Calculated properties

Compound; Case; Method; Remark; E(triplet) − E(quintet) [eV]
gaseous WFCl2⁻; quintet, anion of: dichlorofluorotungsten; ωB97M-V//ωB97X-D3(BJ); a ground state's spin is unsure; 0.09